First-principles data

Calculations on monoclinic (P21/c) ZrO2 with Al on 3.12% of the cation sites and H on 1.56% of the anion sites (stress-free, one quasi-random Zr31AlO63H cell) with r²SCAN+rVV10 (remark: not checked against measurements) yield a mean optical permittivity of 4.83. With DFT-PBEsol, we obtain for monoclinic (P21/c) HfO2 with Y on 6.25% of the cation sites and compensating vacancies on 1.56% of the O sites, with the dopants filling adjacent cation planes in turn, normal to the polar phase's b axis (stress-free, Hf30Y2O63 cell) (remark: not checked against measurements) a mean optical permittivity of 4.88. With r²SCAN+rVV10, we obtain for La-doped ferroelectric HfO<sub>2</sub> (Pca21, 12.5% cation substitution, 3.12% of O sites vacant for charge compensation) with dopants filling adjacent (001) cation planes one after another (Hf<sub>28</sub>La<sub>4</sub>O<sub>62</sub> periodic cell, no epitaxial constraint, relaxed lattice) (remark: not checked against measurements; the polar phase is strongly distorted) a mean optical permittivity of 4.68. With r²SCAN+rVV10, we obtain for t-phase HfO<sub>2</sub> (P42/nmc) anion-doped with Se on 1.56% of the anion sublattice (Hf<sub>32</sub>O<sub>63</sub>Se periodic cell, no epitaxial constraint, relaxed lattice) (remark: not checked against measurements; the tetragonal cell is distorted, and is tetragonal only on average; the cell is held, and may deform if free) a mean optical permittivity of 4.77. Calculations on polar orthorhombic (Pca21) Hf0.5Zr0.5O2 with Ge on 6.25% of the cation sites and Ce on 6.25% of the cation sites (stress-free, one quasi-random Hf14Zr14Ge2Ce2O64 cell) with DFT-r2SCAN (remark: not checked against measurements) yield a mean optical permittivity of 4.96. Calculations on Ho-doped monoclinic ZrO<sub>2</sub> (P21/c) with Ho on 18.8% of cation sites and charge-compensating vacancies on 4.69% of O sites (zero stress, one Zr<sub>26</sub>Ho<sub>6</sub>O<sub>61</sub> special quasirandom structure (SQS)) with DFT (LDA) (remark: not checked against measurements) yield a mean optical permittivity of 5.03. With DFT-PBEsol, we obtain for polar orthorhombic (Pca21) ZrO<sub>2</sub> with Ca on 6.25% of the cation sites and Ta on 12.5% of the cation sites (zero stress, one Zr<sub>26</sub>Ta<sub>4</sub>Ca<sub>2</sub>O<sub>64</sub> special quasirandom structure (SQS)) (remark: not checked against measurements) a mean optical permittivity of 5.51. Calculations on tetragonal (P42/nmc) Hf0.5Zr0.5O2 with Sc on 9.38% of the cation sites and V on 9.38% of the cation sites (stress-free, one quasi-random Hf13Zr13Sc3V3O64 cell) with DFT-PBEsol (remark: not checked against measurements; the tetragonal cell is distorted, and is tetragonal only on average) yield a mean optical permittivity of 5.56. With DFT (LDA), we obtain for tetragonal (P42/nmc) Hf0.5Zr0.5O2 with Al on 3.12% of the cation sites, Gd on 3.12% of the cation sites and compensating vacancies on 1.56% of the O sites (stress-free, one quasi-random Hf15Zr15AlGdO63 cell) (remark: not checked against measurements) a mean optical permittivity of 5.30. Calculations on P42/nmc tetragonal Hf<sub>0.5</sub>Zr<sub>0.5</sub>O<sub>2</sub> containing 6.25% silicon and 6.25% cerium on the metal sites (zero stress, one Hf<sub>14</sub>Zr<sub>14</sub>Si<sub>2</sub>Ce<sub>2</sub>O<sub>64</sub> special quasirandom structure (SQS)) with DFT-PBEsol (remark: not checked against measurements; the tetragonal cell is distorted, and is tetragonal only on average; the cell is held, and may deform if free) yield a mean optical permittivity of 5.38. Calculations on monoclinic (P21/c) ZrO2 with Ba on 6.25% of the cation sites and Nb on 12.5% of the cation sites (stress-free, one quasi-random Zr26Nb4Ba2O64 cell) with DFT-PBEsol (remark: not checked against measurements) yield a mean optical permittivity of 5.50. With DFT-HSE06, we obtain for calcium and tantalum co-doped Hf<sub>0.5</sub>Zr<sub>0.5</sub>O<sub>2</sub>, monoclinic P21/c polymorph, 3.12% and 6.25% of cation sites respectively (zero stress, one Zr<sub>15</sub>Hf<sub>14</sub>Ta<sub>2</sub>CaO<sub>64</sub> special quasirandom structure (SQS)) (remark: not checked against measurements) a mean optical permittivity of 4.41.